SiO₂-capped Si₀.₇₅Ge₀.₂₅(001) pseudomorphically strained to silicon, O atom (bonded to 2 Si at 1.61 to 1.68 Å with an angle of 150°; 2.5 Å from the defect's centre; 0.1 Å into the Si0.75Ge0.25 from the interface) at interstitial H (charge +1; 1.0 Å into the Si0.75Ge0.25 from the interface) in a stack
functional: PBEsol ΔSCF on HSE06 geometries
remark: atoms' shifts narrowly missed their lab check; one small model of the interface; the alloy is an ordered stand-in
EB(O 1s, with defect) − EB(O 1s, same atom without defect): 0.80 eV
initial-state component of the O 1s CLS vs. the same atom in the defect-free cell: 0.81 eV
final-state contribution to the O 1s core-level shift relative to the same atom without the defect: -0.01 eV

amorphous HfO₂ with a surface OH density of 6.7 nm⁻², O atom (bonded to N) of intact adsorbed N2O, coverage 0.84 × 10¹⁴ cm⁻²
functional: PBEsol ΔSCF on r2SCAN+rVV10 geometries
remark: not checked against measurements; one small patch, and a learned potential made the glass; less sure, as electrons probably drifted into a level that the hole pulls down
O 1s core-electron binding energy shift (ΔCEBE) relative to O bound to N in an isolated N₂O molecule: -1.80 eV

InGaZnO₄ in a low-density amorphous state at 5.53 g/cm³, O atom (of a hydroxyl; neighbours Zn at 2.09 Å (which has 4 O), In at 2.11 Å (5 O), In at 2.27 Å (5 O); H at 0.970 Å; 0.97 Å from the defect) at an O vacancy holding two H (charge +2; as one H on metal and a hydroxyl; the missing O was bonded to 1 In, 1 Ga and 1 Zn; nearest metals Zn at 1.9 Å, In at 2.1 Å, Ga at 2.7 Å, Zn at 3.4 Å and Zn at 3.4 Å)
functional: HSE06 ΔSCF on r2SCAN geometries
remark: a learned potential made the glass; without the cell's charged background, about 0.2 eV higher per unit of positive charge
O 1s BE shift vs. mean O BE of the defect-free film: 1.99 eV

HfO₂ on SiO₂/Si(110), O atom (bonded to 1 Si at 1.60 Å and 1 Hf at 1.94 Å with an angle of 142°; 3.3 Å from the defect's centre; 1.3 Å into the amorphous SiO2 from the SiO2/HfO2 interface nearest the channel's lower face) at interstitial H (charge -1; 2.3 Å into the amorphous SiO2 from the SiO2/HfO2 interface nearest the channel's lower face) in a stack
functional: PBEsol ΔSCF on HSE06 geometries
remark: atoms' shifts narrowly missed their lab check; one small model of the interface; a bond of the stack has broken
O 1s core-level shift relative to the mean binding energy inside the defect-free amorphous SiO₂ on the channel's upper face: -1.14 eV
initial-state part of the O 1s shift (relative to the mean line inside the amorphous SiO2 on the channel's upper face without the defect): -0.78 eV
final-state (screening) part of the O 1s shift (relative to the mean line inside the amorphous SiO2 on the channel's upper face without the defect): -0.36 eV

rutile SnO₂, F-on-O substitution (F_O), charge +1, atom: O with 3 Sn at 2.04 to 2.11 Å and 1 F at 2.60 Å, 2.6 Å from the defect
functional: HSE06 ΔSCF on r2SCAN geometries
remark: such values missed their lab check
O 1s binding energy shift with respect to the pristine bulk: 0.73 eV

fully H-covered 4H-SiC(0001) (one adatom on each surface Si site), O atom (in H3O4Ru; bonded to H and Ru, and to Si of the surface; O-Ru 2.14 Å, O-surface Si 1.76 Å; one of 2 alike) of reacted RuO4 (split into ORu (on C and Si) and 3 × OH (with H from the slab, on Si)), coverage 1.02 × 10¹⁴ cm⁻²
functional: HSE06 ΔSCF on r2SCAN+rVV10 geometries
remark: not checked against measurements; other products may be lower
O 1s core-electron binding energy shift (ΔCEBE) relative to O bound to Ru in an isolated RuO₄ molecule: -2.47 eV

beta-Ga2O3 in C2/m, Na on Ga's site, charge -2, on the Ga site with 6 O at 1.94 to 2.07 Å, atom: O with 2 Ga at 1.78 Å and 1 Na at 2.11 Å, 2.1 Å from the defect
functional: HSE06 ΔSCF on r2SCAN geometries
remark: such values missed their lab check
ΔEB(O 1s) relative to the same site in the perfect lattice: -1.73 eV
O 1s core-level binding energy shift relative to the average over O sites in the perfect crystal: -1.60 eV

amorphous Al₂O₃ with a surface OH density of 7.2 nm⁻², O atom (in a molecule with no bond to the surface; bonded to H and O; accepting an H bond from O, donating an H bond to O; one of 2 alike) of intact adsorbed H2O2, coverage 0.90 × 10¹⁴ cm⁻²
functional: r2SCAN ΔSCF on r2SCAN+rVV10 geometries
remark: not checked against measurements; one small patch, and a learned potential made the glass; the surface is metastable, as it has a lower form; less sure, as electrons probably drifted into a level that the hole pulls down
O 1s core-electron binding energy shift (ΔCEBE) from the O with bonded neighbours H and O in H₂O₂ vapour: -2.28 eV
final-state (screening) part of the O 1s shift (relative to O bonded to H and O in gaseous H2O2): -2.02 eV